Simulation summary

[r2SCAN molecular dynamics] bare Mo(100) surface, recoil ejection of Mo from the surface, kick 25° from the outward normal at a random open azimuth to the Mo atom, which has 9 Mo-Mo bonds to the surface and is outermost, 0.79 nm² cell at 0 K, one trajectory after a recoil of 8.699 eV: site-projected magnetic moment of the Mo (atomic spheres) at 148.22 fs = 4.44 Bohr magnetons, site-projected magnetic moment of the Mo (atomic spheres) at 186.66 fs = 4.50 Bohr magnetons, site-projected magnetic moment of the Mo (atomic spheres) at 235.38 fs = 4.54 Bohr magnetons